Crystal, Symmetry, Case, Functional, Remark, A_iso(⁶⁹Ga) [MHz], Ga-69 dipolar hyperfine constant A_dip (A∥ = A_iso + 2A_dip) [MHz]
β-Ga2O3, C2/m, "F on O's site next to N on O's site, charge +1, spin 1/2, on the O site with 3 Ga at a mean 1.91 Å and the O site with 3 Ga at a mean 1.87 Å, about C1 symmetry, nucleus: Ga with 3 O at 1.83 to 1.86 Å and 1 N at 1.90 Å, 1.9 Å from the atom with the most spin", HSE06, the isotropic part lacks core polarization, -118, 2.74